[RPBE] (011)-oriented LaThNi2Cu2 surface (Imm2, orthorhombic): barrier to splitting gaseous NH3 in RPBE = 0.27 eV, barrier to splitting adsorbed NH3 in RPBE = 0.81 eV, transition-state energy for splitting NH3 in RPBE = 0.27 eV, adsorption energy of whole NH3 in RPBE = -0.54 eV, energy of NH3's fragments side by side in RPBE = -1.15 eV
[r2SCAN+rVV10] Ba2Rh (Fm-3m, cubic): energy of formation = -0.2 eV/atom